Computed values

Sn3Se2S4 (P-1, #2) / MACE-MPA-0+D3(BJ) (machine-learned potential) (remark: without LO-TO splitting) / top zone-centre optical mode: 301 cm^-1
GeBi2S2Te2 (10-11) (R-3m, #166), slab thickness = 3.5 Å / GGA-PBE / surface energy γ: 0.23 J/m^2
AgP2BiSe6 (R-3, #148), 2D form, layer count 2 / DFT-LDA / electron affinity χ: 4.43 eV
Bi4SSe5 (Pm, #6), 2D form, layer count 2 / r2SCAN+D3(BJ) / calculated bandgap: 0.78 eV
Pb5S3SeTe (R3m, #160), Al_Pb (site 1 of 5), substitution level 1/20 / r2SCAN meta-GGA (remark: doubtful: it includes the strain energy of another functional's geometry) / energy of substitution: 0.25 eV
CdI2-type MgBr2 (P-3m1), sheet, 4 layers / HSE06 hybrid DFT / calculated bandgap: 5.76 eV [measured: bulk MgBr2 (P-3m1): band gap = 8.2 eV]
Zr5ScGaTe2 (Amm2, #38) / PET-OMat-S (machine-learned potential) / bulk elastic modulus: 101 GPa
diamond-cubic Ge (Fd-3m), (001) surface, 18.7 Å film, hydrogen-capped / GGA-PBE / surface formation energy with respect to the bulk and H2 molecules: 0.576 J/m^2
anti-CdI2-type Ti2O (P-3m1), (10-10) surface, 7.7 Å film / GGA-PBE / mean density of states in a window of roughly ±0.2 eV centred on EF: 1.420 states/eV per atom
HfNb2CN2 (001) (Immm, #71), slab thickness = 9.4 Å / GGA-PBEsol / average nearest-neighbor distance ⟨dNN⟩: 2.141 Å / film thickness t from the outermost nuclear positions: 7.752 Å / shortest interatomic contact: 2.064 Å
3R-tungsten disulfide (R3m, #160), 2D form, layer count 2 / rev-vdW-DF2 (remark: doubtful) / electron affinity χ: 4.02 eV
TiSnSe4 (P2/m, #10), 2D form, layer count 4 / DFT-LDA / mean density of states in a window of roughly ±0.2 eV centred on EF: 0.289 states/eV per atom
LiGaSSe (P3m1, #156) / RPBE / calculated bandgap: 1.01 eV
Sn2SSe (Amm2), sheet, 1 layer / r2SCAN+rVV10 / cleavage energy: 0.49 J/m^2
Co3Ni2Si10 (P-1, #2), Fe_Ni, substitution level 1/4 / r2SCAN meta-GGA / energy of substitution: 1.00 eV
SrSnSe2 (R-3m) / GGA-PBE / a-axis lattice constant: 4.390 Å / c-axis length: 21.58 Å / mass per unit volume: 5.039 g/cm³ / average nearest-neighbor distance ⟨dNN⟩: 3.097 Å / shortest interatomic contact: 3.086 Å